At the PET-OMat-S (machine-learned potential) level, Cd5S3SeTe (R3m) (remark: without LO-TO splitting) shows a highest phonon wavenumber at q = 0 (without LO–TO splitting) of 275 cm-1. At the PBEsol level, Cu₂InGaO₄ (P3̄m1) (remark: without LO-TO splitting) shows a highest phonon wavenumber at q = 0 (without LO–TO splitting) of 724 cm-1. At the rVV10 level, WMoS₂Te₂ (Cm) (remark: without LO-TO splitting) shows a highest phonon wavenumber at q = 0 (without LO–TO splitting) of 375 cm-1. At the PET-OMat-S (machine-learned potential) level, HfWN₂O₂ (Pc) (remark: without LO-TO splitting) shows a highest phonon wavenumber at q = 0 (without LO–TO splitting) of 831 cm-1. At the MEAM (force field) level, FePd (P63/mmc) (remark: without LO-TO splitting) shows a highest phonon wavenumber at q = 0 (without LO–TO splitting) of 176 cm-1. According to PET-OMAD-S (machine-learned potential), Ga3PAsSb (Cm) (remark: without LO-TO splitting) has a highest phonon wavenumber at q = 0 (without LO–TO splitting) of 345 cm-1. At the PET-MAD-S 1.6 (machine-learned potential) level, In₂GaAl₂Sb₅ (R3m) (remark: without LO-TO splitting) shows a highest phonon wavenumber at q = 0 (without LO–TO splitting) of 317 cm-1. At the PET-OMat-S (machine-learned potential) level, Fe₂Co₃Al (P4/mmm) (remark: without LO-TO splitting) shows a highest phonon wavenumber at q = 0 (without LO–TO splitting) of 341 cm-1. At the PET-OMAD-S (machine-learned potential) level, TiTaRu₄Al₂ (R3̄m) (remark: without LO-TO splitting) shows a highest phonon wavenumber at q = 0 (without LO–TO splitting) of 318 cm-1. At the MACE-MPA-0 (machine-learned potential) level, MnFeNi2 (Pmmm) (remark: doubtful: it relaxed to a cell whose proportions differ from the given one's by over 8%; without LO-TO splitting) shows a highest phonon wavenumber at q = 0 (without LO–TO splitting) of 258 cm-1. According to PET-OMAD-S (machine-learned potential), CaMgC₂N₄ (C2/m) (remark: without LO-TO splitting) has a highest phonon wavenumber at q = 0 (without LO–TO splitting) of 2077 cm-1. According to MACE-MPA-0 (machine-learned potential), TaMoC₂ (P6̄m2) (remark: without LO-TO splitting) has a highest phonon wavenumber at q = 0 (without LO–TO splitting) of 587 cm-1.